Computed values

[r2SCAN] ZrAs2 [Pnma], r2SCAN structure, axes b < a < c: v_F (Fermi-surface average) = 4.95 ×10⁵ m/s
[r2SCAN] Nb5Ge3B [No. 193], r2SCAN lattice parameters and atomic positions: v_F (Fermi-surface average) = 4.08 ×10⁵ m/s
[PBEsol] ReNbSi [No. 46], structure optimized with r2SCAN, axes chosen so that b > a > c: v_F (Fermi-surface average) = 2.06 ×10⁵ m/s
[r2SCAN] Hf3As2 [Pnma], r2SCAN structure, axes b < c < a: v_F (Fermi-surface average) = 3.45 ×10⁵ m/s
[r2SCAN] Ga2NiLu [No. 63], r²SCAN geometry, a < c < b setting: v_F (Fermi-surface average) = 5.99 ×10⁵ m/s
[HSE06] Al2Li3 [No. 166], r2SCAN lattice parameters and atomic positions: v_F (Fermi-surface average) = 10.7 ×10⁵ m/s
[r2SCAN with spin–orbit coupling] NiLaP [No. 194], r2SCAN lattice parameters and atomic positions: v_F (Fermi-surface average) = 3.04 ×10⁵ m/s
[r2SCAN] tetragonal RuTa, r2SCAN lattice parameters and atomic positions (remark: the lattice has imaginary phonons at 295 K in one or more functionals): v_F (Fermi-surface average) = 5.97 ×10⁵ m/s
[LAK] In3Mg [No. 221], r2SCAN lattice parameters and atomic positions: v_F (Fermi-surface average) = 15.4 ×10⁵ m/s
[HSE06] C15 W2Zr, r2SCAN lattice parameters and atomic positions: v_F (Fermi-surface average) = 7.85 ×10⁵ m/s
[r2SCAN with spin–orbit coupling] Ga8Ag3Y3 [No. 71], r2SCAN-relaxed structure, a < b < c: v_F (Fermi-surface average) = 6.08 ×10⁵ m/s
[PBEsol] CsCl-type ZnAu, r2SCAN lattice parameters and atomic positions (remark: the lattice has imaginary phonons at 295 K in one or more functionals): v_F (Fermi-surface average) = 14.9 ×10⁵ m/s
[HSE06] La3HfSb5 [P63/mcm], r2SCAN structure (remark: without dispersion, so weakly bound layers or chains may lie too far apart): v_F (Fermi-surface average) = 8.49 ×10⁵ m/s
[HSE06] HgCsBr3 [No. 221], r2SCAN lattice parameters and atomic positions (remark: without dispersion, so weakly bound layers or chains may lie too far apart; its Fermi surface is small, so slight doping could change this greatly): v_F (Fermi-surface average) = 5.08 ×10⁵ m/s
[LAK] Ca5Ge3 [I4/mcm], r2SCAN structure (remark: the structure isn't fully relaxed; its Fermi surface is small, so slight doping could change this greatly): v_F (Fermi-surface average) = 2.36 ×10⁵ m/s
[LAK] CdPd2Ca2 [No. 71], r2SCAN-relaxed structure, a < b < c: v_F (Fermi-surface average) = 7.85 ×10⁵ m/s